crystal	symmetry	method	formation energy [eV/atom]
monoclinic CoRh9	C2/m	DFT-PBE	0.02